At the r²SCAN level, Hf$_2$Si$_2$TaZr (Fmm2) shows a formation energy per atom of -0.74 eV per atom.